First-principles data

Q: What does PET-OMat-S (machine-learned potential) give for Ga₄NP₂Sb (Pmm2, #25)?
A: The B0 is 73 GPa.